Computed values

Crystal & Theory & DD-r²SCANH direct–fundamental gap difference Eg,dir − Eg [eV] \\
\hline
cation-ordered orthorhombic zinc titanium nitride & DD-r2SCANH with spin-orbit coupling & 0.42 \\